DFT results

Calculations on an In atom (neighbours O at 2.03, 2.04, 2.07 and 2.31 Å; nearest metal In at 3.18 Å; 2.18 Å from the defect) at an O vacancy (charge +1; the missing O was bonded to 1 In, 1 Ga and 2 Zn; nearest metals Ga at 1.9 Å, In at 2.2 Å, Zn at 2.4 Å, Zn at 2.6 Å and Ga at 3.4 Å) in amorphous InGaZnO$_{4}$ cooled from the melt at 270 K/ps with HSE06 on r2SCAN geometries (remark: not checked against measurements; a learned potential made the glass; this method's Ga and In couplings were 30 to 70% too small in two measured radicals; the isotropic part lacks core polarization; this form is never the stable one in HSE06) yield an a$_{iso}$(¹¹⁵In) of 385 MHz, a principal ¹¹⁵In hyperfine coupling constant of least magnitude of 363 MHz, an A$_{mid}$(¹¹⁵In) (hyperfine principal value of intermediate magnitude) of 366 MHz and a ¹¹⁵In hyperfine interaction along the principal axis of strongest coupling of 426 MHz.